DFT results

The band of the N-H stretch of NH bonded to two Si (one mode per cell) at the reacting site after the step N-H* + B2H6 → N-B2H5* + H2 on β-Si3N4(0001) covered with NH2 (6.0 nm⁻²) and NH (6.0 nm⁻²) (cell area 1.5 nm²) was studied in r²SCAN+rVV10 (remark: not checked against measurements; the product may have lower forms), where its out-of-plane IR intensity per cell equals 14 km/mol. Within rev-vdW-DF2, the band of the antisymmetric C-H stretch of CH3 bonded to Si (3 modes per cell) at the reacting site after the step SiMe2(NMe2)2 → SiMe2(NMe2)* + NMe2* on pristine m-HfO2(-111) surface (cell area 1.3 nm²) (remark: not checked against measurements; the product may have lower forms) is found to have an out-of-plane IR intensity per cell of 7.9 km/mol. Within rev-vdW-DF2, the band of the skeletal bend at C bonded to three C and Ru (the lower in wavenumber of 2 such; one mode per cell) at the reacting site after the step O-H* + Ru(EtCp)2 → O-Ru(EtCp)* + EtCpH on hydroxylated α-Al2O3(0001) surface with 15.3 bridging OH groups per nm² (cell area 1.4 nm²) (remark: not checked against measurements; the product may have lower forms) is found to have an out-of-plane IR intensity per cell of 6.3 km/mol. The band of the bend of CH bonded to two C and Hf (the 5th highest in wavenumber of 6 such; 2 modes per cell) at the reacting site before the step O-Hf(C5H5)(NMe2)(OH)* + H2O → O-Hf(C5H5)(OH)2* + HNMe2 (earlier: HfCp(NMe2)3 binds at O-H and loses NMe2 as HNMe2, then H2O replaces the grafted group's NMe2 with OH, releasing HNMe2) on α-cristobalite SiO2(101) surface with 4.9 single silanol groups per nm² (cell area 1.6 nm²) was studied in DFT (PBEsol) (remark: not checked against measurements), where its out-of-plane IR intensity per cell equals 1.0 km/mol. Within r²SCAN+rVV10, the band of the antisymmetric C-H stretch of CH3 bonded to Al (4 modes per cell) at the reacting site before the step O-H* + O-AlMe2* → (O)2AlMe* + CH4 (earlier: AlMe3 monomer binds at O-H and loses Me as CH4) on amorphous InGaZnO4 with 6.9 OH per nm² (1.2 nm² cell) (remark: not checked against measurements; one small patch, and a learned potential made the glass; noisy force constants) is found to have an out-of-plane IR intensity per cell of 23 km/mol. The band of the Si-H stretch of SiH bonded to three Si (2 modes per cell) at the reacting site before the step O-H* + O-MoO2Cl* → (O)2MoO2* + HCl (earlier: MoO2Cl2 binds at O-H and loses Cl as HCl) on OH/H-terminated Si(100)-(2×1) (one of each per dimer, all OH on the same side of the dimer row) (cell area 1.2 nm²) was studied in r²SCAN+rVV10 (remark: not checked against measurements), where its out-of-plane IR intensity per cell equals 24 km/mol. Within r²SCAN+rVV10, the band of the Ge-H stretch of GeH bonded to three Ge (4 modes per cell) at the reacting site after the step Ge-H* + Hf(NMe2)4 → Ge-Hf(NMe2)3* + HNMe2 on H/Ge(111) at 1 ML coverage (one H atop each surface Ge) (cell area 1.2 nm²) (remark: not checked against measurements; the product may have lower forms) is found to have an out-of-plane IR intensity per cell of 92 km/mol. Within rev-vdW-DF2, the band of the scissor of CH2 bonded to C and S (one mode per cell) at the reacting site after the step EtSH → SEt* + H* (EtSH dissociates at a bond to H) on uncovered (0001) face of cobalt (cell area 0.8 nm²) (remark: not checked against measurements; the product may have lower forms) is found to have an out-of-plane IR intensity per cell of 0.5 km/mol. Within DFT (PBEsol), the band of the skeletal bend at N bonded to two C and two Ga (mixed with the skeletal bend at Ga bonded to four N; the lower in wavenumber of 2 such; one mode per cell) at the reacting site after the step Hf(NMe2)4 → Hf(NMe2)3* + NMe2* on bare GaN(10-10) (1.0 nm² cell) (remark: not checked against measurements; the product may have lower forms) is found to have an out-of-plane IR intensity per cell of 0.0 km/mol. The band of the O-H stretch of OH bonded to three Ti (4 modes per cell) on TiN(111), with a full layer of O in the places of the next N, and H on one O in three (0.9 nm² cell) was studied in DFT (PBEsol) (remark: not checked against measurements; an idealized termination), where its out-of-plane IR intensity per cell equals 170 km/mol. Within DFT (PBEsol), the band of the skeletal bend at C bonded to three C, Pt and Ru (mixed with the rock of CH2 bonded to C and Ru; skeletal bend at CH bonded to two C and Pt; the 4th highest in wavenumber of 4 such; one mode per cell) at the reacting site after the step Pt(MeCp)Me3 → C9H15Pt* + H* (Pt(MeCp)Me3 dissociates at a C-H bond of the ring's methyl) on Ru(0001) with hcp-site O at one-quarter-monolayer coverage in a (2×2) arrangement (cell area 1.0 nm²) (remark: not checked against measurements; the product may have lower forms) is found to have an out-of-plane IR intensity per cell of 0.0 km/mol. Within rev-vdW-DF2, the band of the skeletal bend at N bonded to two C and two Ir (mixed with the skeletal bend at Ir bonded to 9 Ir and N; the 3rd highest in wavenumber of 3 such; one mode per cell) at the reacting site before the step SiMe3* → SiMe2* + Me* (earlier: SiMe3(NMe2) dissociates at its bond to NMe2) on uncovered (111) face of iridium (cell area 1.0 nm²) (remark: not checked against measurements) is found to have an out-of-plane IR intensity per cell of 0.0 km/mol.